H-terminated Ge(100)-(2×1) (one H per dimer atom), etch step (*Ge)2(*GeH)GeF + HF(g) + NH3(g) → (*Ge)(*GeH)GeF2 + *GeH + NH3(g) (HF breaking the Ge-Ge back bond, with NH3 as the proton's relay), 1.28 nm² supercell
functional: r²SCAN+rVV10
remark: the saddle covers only a later part of the step
Ge-F distance at the transition state (a bond that the reaction forms): 1.79 Å
N-H distance at the transition state (a bond that the reaction forms): 1.01 Å
Ge-H distance at the transition state (a bond that the reaction forms): 1.68 Å
scissile F–H bond length in the transition structure: 4.56 Å
scissile N–H bond length in the transition structure: 1.56 Å
scissile Ge–Ge bond length in the transition-state geometry: 3.34 Å